Computed values

## Co2Fe (11-20) (space group P-6m2), t_film = 3.7 Å
DFT-r2SCAN results
magnetic moment per atom: 2.26 μB per atom

## fcc Ni (001), t_film = 15.6 Å
DFT-PBE results
remark: doubtful: it includes the strain energy of another functional's geometry
surface energy σ: 2.22 J m-2
experiment: Ni (Fm-3m): mean surface energy 2.28 J/m²

## ZrO2, (001) film, around 8 Å in thickness
DFT-HSE06 results
VBM depth below vacuum: 8.17 eV

## ordered InP0.4As0.6 (space group R3m)
PET-MAD-S 1.6 (machine-learned potential) results
average volume per atom: 27.3 A^3/atom